Calculated properties

With DFT-PBEsol, we obtain for Na$_2$ScSbTe$_4$ (P2/m) a lowest zone-center optical phonon frequency (negative if imaginary) of 41.70 cm⁻¹.
With DFT-PBEsol, we obtain for Rb$_5$RhTeO$_2$ (P4/mmm) (in the Rb$_5$RhSeO$_2$ lattice) a net magnetic moment μ of 0.22 μ_B/atom.
With MS-B86bl, we obtain for the Hf-Zr-Ir compound Hf$_4$ZrIr$_5$ (P4/mmm) (remark: doubtful: it includes the strain energy of another functional's geometry) an enthalpy of formation of -0.88 eV per atom.
Calculations on MgLaPd4In2 (R-3m) with DFT-r2SCAN yield a volume per atom of 19.6 Å³ per atom.
Calculations on Re$_2$Se$_3$Te (P3m1) with r²SCAN+rVV10 yield a volume per atom of 22.0 Å³ per atom.
With rMS-RPBEl, we obtain for BaAu2Al2 (P4/nmm) (at 0.5 GPa) a reflectivity at 589 nm of 65.83 %, a n(589 nm) of 1.989, an extinction coefficient at 589 nm of 3.788, a n(193 nm) of 1.055 and an extinction coefficient at 193 nm of 1.706.
Calculations on NbW$_2$AlC$_2$ (niobium tungsten aluminum carbide) (P6$_3$/mmc) with DFT-HSE06 yield a calculated energy gap of 0.00 eV.
Calculations on the Ir-Co compound IrCo$_8$ (I4/mmm) with PBEsol+DMFT yield a max. long-lived d moment (PM state) of 0.595 μ_B, a maximum instantaneous local moment of a d shell of 1.584 μ_B and a m*/m$_{band}$ of 1.919.